DFT results

transition-state theory on HSE06-D3(BJ)//r²SCAN+rVV10 predicts that the reaction Ge-H* + Hf(NMe2)4 → Ge-NMe2* + HfH(NMe2)3 (Hf(NMe2)4 = tetrakis(dimethylamido)hafnium) on H-terminated Ge(100)-(2×1), one H per surface dimer atom (1.28 nm² supercell, gas pressure 10 Pa) (remark: r2SCAN+rVV10 missed its lab check on sticking probabilities; a lower path may exist; with estimated vibrations) has a log10 of the surface reaction rate constant relative to the adsorbed state, k in s⁻¹, T = 250 °C of 2.8.
transition-state theory on rev-vdW-DF2//r²SCAN+rVV10 predicts that the reaction [C8H17S]* + Ru(EtCp)2 → EtCp* + [C8H17S]Ru(EtCp) (Ru(EtCp)2 = bis(ethylcyclopentadienyl)ruthenium) at a full inhibitor layer of 1-octanethiol (bound by OctSH → C8H17S* + ½ H2; 5.7 per nm²), less one molecule per cell, on bare Ru(0001) (1.57 nm² cell, gas at 10 Pa) (remark: not checked against measurements; a higher saddle may lie on the way; an inhibitor lifts off the surface, over an unknown barrier; from a constrained structure, not a true saddle; includes a rearrangement of the surface; the reference layer relaxed to a lower form; the top may be a constrained point on the way into the layer; with estimated vibrations) has a log10 of the surface reaction rate constant relative to the adsorbed state, k in s⁻¹, T = 250 °C of -17.4.
transition-state theory on HSE06-D3(BJ)//r²SCAN+rVV10 gives the reaction O-H* + HfCp(OMe)3 → O-Hf(OMe)3* + CpH (HfCp(OMe)3 = (cyclopentadienyl)trimethoxohafnium) at a full inhibitor layer of acetic acid (bound by AcOH + OH* → C2H3O2* + H2O; 6.7 per nm²), less one molecule per cell, on a-HfO2 slab with 6.7 surface OH per nm² (1.19 nm² supercell, gas pressure 10 Pa) (remark: not checked against measurements; a surface atom is drawn up, over an unknown barrier; an unconfirmed saddle; one patch of a glass that a learned potential made; with estimated vibrations) a log10 of the surface reaction rate constant relative to the adsorbed state, k in s⁻¹, T = 250 °C of -9.2.
transition-state theory on ωB97M-V//r²SCAN+rVV10 predicts that the reaction O-[C6H15Si]* + HfCl4 → O-HfCl3* + [C6H15Si]Cl at a full inhibitor layer of (tert-butyl)(dimethylamino)dimethylsilane (bound by SiMe2(tBu)(NMe2) + H* → SiC6H15* + C2H7N; 2.1 per nm²), less one molecule per cell, on amorphous SiO2 with 4.1 OH per nm² (1.45 nm² cell, gas at 10 Pa) (remark: not checked against measurements; one patch of a glass that a learned potential made; the slab has a lower form; with estimated vibrations) has a log10 of the surface reaction rate constant relative to the adsorbed state, k in s⁻¹, T = 250 °C of -8.7.
transition-state theory on optB88-vdW//r²SCAN+rVV10 predicts that the reaction MoCl5 → MoCl4* + Cl* at a full inhibitor layer of phenylphosphonic acid (bound by PhPO3H2 + OH* → PC6H6O3* + H2O; 3.6 per nm²), less one molecule per cell, on a-Al2O3 slab with 7.2 surface OH per nm² (1.11 nm² supercell, gas pressure 10 Pa) (remark: not checked against measurements; an unconfirmed saddle; one patch of a glass that a learned potential made; the reference layer relaxed to a lower form; the slab has a lower form; with estimated vibrations) has a log10 of the surface reaction rate constant relative to the adsorbed state, k in s⁻¹, T = 400 °C of -3.2.
transition-state theory on rev-vdW-DF2//r²SCAN+rVV10 gives the reaction [C5H4N]* + MoO2Cl2 → Cl* + [C5H4N]MoO2Cl* at a full inhibitor layer of pyridine (bound by pyridine → C5H4N* + ½ H2; 4.5 per nm²) on pristine (100) surface of TiN (1.78 nm² supercell, gas pressure 10 Pa) (remark: not checked against measurements; from a constrained structure, not a true saddle; the adsorbed precursor is ionized, so this holds only at about one per cell; the top may be a constrained point on the way into the layer; with estimated vibrations) a log10 of the surface reaction rate constant relative to the adsorbed state, k in s⁻¹, T = 400 °C of -6.3.
transition-state theory on rev-vdW-DF2//r²SCAN+rVV10 predicts that the reaction [C2F3O2]* + Ru(tmm)(CO)3 → [C2F3O2]Ru(tmm)(CO)2* + CO (Ru(tmm)(CO)3 = tricarbonyl(trimethylenemethane)ruthenium) at a full inhibitor layer of CF3COOH (bound by CF3COOH → C2O2F3* + ½ H2; 6.1 per nm²) on bare Cu(111) (1.48 nm² cell, gas at 10 Pa) (remark: not checked against measurements; a higher saddle may lie on the way; a spectator ligand has slipped on or left its metal; with estimated vibrations) has a log10 of the surface reaction rate constant relative to the adsorbed state, k in s⁻¹, T = 250 °C of -14.2 and a log10 of the reaction probability per surface collision at 250 °C of -30.3.
transition-state theory on HSE06-D3(BJ)//r²SCAN+rVV10 predicts that the reaction Ge-H* + MoCl5 → Ge-MoCl4* + HCl at a full inhibitor layer of (dimethylamino)trimethylsilane (bound by SiMe3(NMe2) + H* → SiC3H9* + C2H7N; 3.3 per nm²), less one molecule per cell, on OH/H-terminated Si0.5Ge0.5(100) (Si-OH and Ge-H on every dimer, alternating from side to side along the row) (1.22 nm² supercell, gas pressure 10 Pa) (remark: not checked against measurements; an electron may have moved between the precursor and the surface; from a constrained structure, not a true saddle; its electronic state is in doubt; one random arrangement of the alloy; with estimated vibrations) has a log10 of the surface reaction rate constant relative to the adsorbed state, k in s⁻¹, T = 400 °C of 0.9.
transition-state theory on optB88-vdW//r²SCAN+rVV10 gives the reaction RuCp2 → Ru(C5H5)* + C5H5* (opening one of the surface's Si-N bonds; RuCp2 = bis(cyclopentadienyl)ruthenium) on a-Si3N4 with 4.3 F/nm² and 4.3 NH/nm² (1.16 nm² supercell, gas pressure 10 Pa) (remark: r2SCAN+rVV10 missed its lab check on sticking probabilities; a higher saddle may lie on the way; crowded by its periodic images; its edge-sharing tetrahedra may be unusually reactive; one patch of a glass that a learned potential made; the saddle covers only part of the step; the slab has a lower form; with estimated vibrations) a log10 of the surface reaction rate constant relative to the adsorbed state, k in s⁻¹, T = 250 °C of -12.4.
transition-state theory on optB88-vdW//r²SCAN+rVV10 gives the reaction Ru(EtCp)2 → Ru(EtCp)* + EtCp* (Ru(EtCp)2 = bis(ethylcyclopentadienyl)ruthenium) on (2×1)-O/W(110) with 1/2 ML of O at 3-fold sites (1.13 nm² supercell, gas pressure 10 Pa) (remark: r2SCAN+rVV10 missed its lab check on sticking probabilities; the saddle covers only part of the step; with estimated vibrations) a log10 of the surface reaction rate constant relative to the adsorbed state, k in s⁻¹, T = 250 °C of 1.1.
transition-state theory on optB88-vdW//r²SCAN+rVV10 gives the reaction O-H* + Ru(EtCp)(dmpd) → O-Ru(dmpd)* + EtCpH (Ru(EtCp)(dmpd) = (2,4-dimethylpentadienyl)(ethylcyclopentadienyl)ruthenium) on amorphous MoO3 with 4.1 OH per nm² (a model of molybdenum's native oxide) (1.46 nm² cell, gas at 10 Pa) (remark: r2SCAN+rVV10 missed its lab check on sticking probabilities; a spin crossing wasn't calculated; an approximate top, which may be no true saddle; an electron probably moves on adsorption; its electronic state is in doubt; one patch of a glass that a learned potential made; the adsorbed molecule is an ion; the path was followed in a higher electronic state; with estimated vibrations) a log10 of the surface reaction rate constant relative to the adsorbed state, k in s⁻¹, T = 250 °C of -2.0.